Simulation summary

* Li3 Nb2 S11 (C2/c): DFT-PBEsol average distance from the Li site to its first coordination shell 3.207 Å
* ordered Li2HfSe2.5S0.5 (Pm): DFT-PBEsol average distance from the Li site to its first coordination shell 2.916 Å
* ordered Rb0.5Li1.5S (C2/m): DFT (r2SCAN) average distance from the Li site to its first coordination shell 2.657 Å
* Cl2 Li5 P1 S4 (Amm2): DFT-PBEsol (remark: doubtful: a label or description may not fit the structure that was computed) average distance from the Li site to its first coordination shell 2.431 Å
* Li2CdTe2 (P21/m): DFT (r2SCAN) average distance from the Li site to its first coordination shell 2.952 Å